Task: estimate the r2SCAN result for trigonal La3Sb2Te (P-3m1, No. 164).
Answer: electronic density of states near the Fermi level (within about 0.2 eV) 0.368 states/eV per atom, modulus of rigidity (Hill average) 31.47 GPa, Hill-averaged Young's modulus 79.43 GPa, C11 96.26 GPa, C12 29.52 GPa and C13 42.16 GPa

Task: estimate the N12 result for monoclinic PtTa5 (C2/m, No. 12) (+1.5% (100) biaxial strain).
Answer: electronic density of states near the Fermi level (within about 0.2 eV) 0.696 states/eV per atom, strain energy 6.964 meV/atom and direction-averaged in-plane stress σip (positive for tension) 4.479 GPa

Q: What does r2SCAN give for tetragonal Al2Ru3W (P4/mmm, No. 123) (-1% (100) biaxial strain)?
A: The electronic density of states near the Fermi level (within about 0.2 eV) is 0.468 states/eV per atom and the direction-averaged in-plane stress σip (positive for tension) is -3.893 GPa.

Q: What does r2SCAN give for CrSi2-type tantalum digermanide (at 10 GPa)?
A: The electronic density of states near the Fermi level (within about 0.2 eV) is 0.340 states/eV per atom.